We ran RPBE//rev-vdW-DF2 on the conversion of adsorbed Rh(CH2CHCH2)2 and adsorbed oxygen into adsorbed Rh(CH2CHCH2) and adsorbed CH2CH(CH2)O on Rh(100) (remark: only an estimate, as no saddle converged) and found that its reaction barrier referenced to the separately adsorbed reactants is 1.07 eV.